Simulation summary

When interstitial O near the SiO2/4H-SiC interfaces on both polar faces (2.2 Å into the 4H-SiC from interface 2, the C face, (000-1), of 4H-SiC against SiO2, bonded to 3 Si at charge +2, bonded to 1 C + 2 Si at charge -2) is calculated with DFT-HSE06 (remark: one site in one model; includes a wider rearrangement of the stack; involves a charge that breaks a bond of the interface's own; the defect moves or rebonds away from this site; its depth differs with its charge; this method missed its lab check; includes rebonding), the E_opt(+1 → 0) above EV of 4H-SiC is 2.43 eV, the E(q = 0, geometry of q = +1) − E(q = 0, relaxed geometry) is 0.77 eV and the ΔQ (+1/0) is 13.8 amu^½ Å.